1. PtPd in P6_3/mmc, at the lattice parameters of PtAu: DFT-PBEsol D(E) averaged from about 0.2 eV below to about 0.2 eV above EF 2.056 states/eV per atom, Fermi-surface average of vF 2.767 10⁵ m/s, unscreened plasma energy averaged over polarisation directions 5.913 eV, ωp (basal plane) 6.657 eV, ωp ∥ c 4.032 eV, orientation-averaged ρλ product 5.012 10⁻¹⁶ Ω m²
2. HfZrZnIn in P4mm, at the lattice parameters of HfTiZnIn: DFT-HSE06 lowest Γ-point phonon frequency excluding acoustic modes (imaginary reported as negative) 103.4 cm⁻¹
3. Zr2TiSn in P4/mmm: PBEsol+DMFT calculated electronic band gap 0.0 eV
4. KRhS2 in R-3m: evGW@r²SCAN calculated minimum direct energy gap 0.633 eV
5. Al2PAs in Pmc2_1, at 2 GPa: DFT-r2SCAN distance from aluminum to the furthest atom in its first coordination sphere 2.440 Å, volume change -2.261 %
6. plutonium trichloride in P6_3/m, +3% biaxial strain parallel to (0001): DFT-r2SCAN magnetic moment per atom 1.2 μ_B/atom
7. Ga5As4Sb in Imm2, at the lattice parameters of Al5As4Sb: PET-OMAD-S (machine-learned potential) lowest Γ-point phonon frequency excluding acoustic modes (imaginary reported as negative) 55.96 cm⁻¹
8. Mg4RhAg in P4/mmm, at 1.5 GPa: PBEsol+SOC D(E) averaged from about 0.2 eV below to about 0.2 eV above EF 0.282 states/eV per atom